r²SCAN+rVV10 run on Ag2TeS in Cmc21, (100) surface, 8.9 Å film finished: ionization energy = 5.10 eV
HISS run on ZnPS3, neutral P vacancy in a sheet, 30-atom cell (remark: doubtful) finished: ionization energy = 6.20 eV
EV93 run on (101̄0)-oriented Zn₂Cd₃MgS₆ surface in P31m, 17.9 Å thin film finished: ionization energy = 5.81 eV
DFT (r2SCAN) run on PbS in P21/m, (010) surface, 6.0 Å film finished: ionization energy = 5.45 eV; vs lab value: PbS (Fm-3m): ionisation energy = 5 eV (photoemission threshold)
DFT (LDA) run on K2Mg2Si2O7 in P-31m, (10-10) surface, 8.8 Å film finished: ionization energy = 4.09 eV
hybrid DFT (HSE06) run on (010)-oriented GaIn₄P₄As surface in Imm2, 4.1 Å thin film finished: ionization energy = 5.63 eV
hybrid DFT (HSE06) run on (100)-oriented V₂Sr₃O₈ surface in C2, 8.7 Å thin film finished: ionization energy = 6.87 eV
TASK run on (100)-oriented Al₂GaAsSb₂ surface in I4̄m2, 8.5 Å thin film finished: ionization energy = 5.00 eV